Calculations on Hg1 La1 O1 Sb1 in No. 129 (constrained to the LaHgAsO lattice) with GGA-PBEsol yield a lowest optical phonon at the zone centre (negative if imaginary) of 55.05 cm⁻¹. Calculations on ordered CaS0.5Te0.5 in No. 123 with PET-OMAD-S+D3(BJ) (machine-learned potential) yield a lowest optical phonon at the zone centre (negative if imaginary) of 70.06 cm⁻¹. Calculations on RbNa2Sc3Te6 in Cm with HSE yield a lowest optical phonon at the zone centre (negative if imaginary) of 64.53 cm⁻¹. With GGA-PBEsol, we obtain for Zr6AuSn in Pm-3 a lowest optical phonon at the zone centre (negative if imaginary) of 93.27 cm⁻¹, an electron-phonon coupling constant λ of 0.225 and an electrons' mean free path at 300 K of 7.400 nm. Calculations on WHf3S8 in P-6m2 with HSE06+D3(BJ) yield a lowest optical phonon at the zone centre (negative if imaginary) of 16.36 cm⁻¹. With r²SCAN, we obtain for spinel MgV2O4 (+1% (001) biaxial strain) (remark: not the ground state; doubtful: the result may have an error that comes from the set-up or the analysis) a lowest optical phonon at the zone centre (negative if imaginary) of -1410 cm⁻¹. With HSE, we obtain for CdZn2HgSeTe3 in Cm (+2% biaxial strain in the (001) plane) a lowest optical phonon at the zone centre (negative if imaginary) of 28.27 cm⁻¹. Calculations on Ga2 Ta1 Ti4 V1 in No. 139 with MACE-MPA-0 (machine-learned potential) (remark: doubtful: it relaxed to a cell whose proportions differ from the given one's by over 8%) yield a lowest optical phonon at the zone centre (negative if imaginary) of 86.01 cm⁻¹. Calculations on Au2 P1 Rb1 S4 in No. 23 with GGA-PBEsol yield a lowest optical phonon at the zone centre (negative if imaginary) of 19.79 cm⁻¹, a mean electronic relative permittivity of 5.819 and a long-wavelength refractive index (mean over directions) of 2.412. With SevenNet-l3i5 (machine-learned potential), we obtain for ordered Au2Te0.5Se2.5 in No. 87 (constrained to the Ag4TeSe5 lattice) a lowest optical phonon at the zone centre (negative if imaginary) of -54.24 cm⁻¹. With GFN1-xTB (tight binding), we obtain for ordered Ge0.625Si0.375 in No. 8 (+1% (010) biaxial strain) a lowest optical phonon at the zone centre (negative if imaginary) of 60.55 cm⁻¹. Calculations on ScZr2N3 in P-3m1 (on the lattice of YZr2N3) with GGA-PBEsol yield a lowest optical phonon at the zone centre (negative if imaginary) of 124.8 cm⁻¹. Calculations on Sn1 V2 in No. 139 (-2% (100) biaxial strain) with GAM yield a lowest optical phonon at the zone centre (negative if imaginary) of 204.3 cm⁻¹. With r²SCAN+D3(BJ)-ATM, we obtain for rhombohedral Ba2BiTaO6 a lowest optical phonon at the zone centre (negative if imaginary) of 24.15 cm⁻¹, a mean electronic relative permittivity of 5.136, a long-wavelength refractive index (mean over directions) of 2.266 and a birefringence (extraordinary less ordinary index) of -0.022. Calculations on Ba2 In1 O6 P1 in No. 225 (constrained to the Ba2InSbO6 lattice) with GGA-PBEsol yield a lowest optical phonon at the zone centre (negative if imaginary) of -209.1 cm⁻¹. With GGA-PBEsol, we obtain for RuCu4Al3 in P3m1 a lowest optical phonon at the zone centre (negative if imaginary) of 47.37 cm⁻¹, a resistivity from phonons at 300 K (in the basal plane) of 33.14 μΩ cm, a resistivity from phonons at 300 K (along c) of 31.09 μΩ cm, an electron-phonon coupling constant λ of 0.723 and an electrons' mean free path at 300 K of 5.518 nm.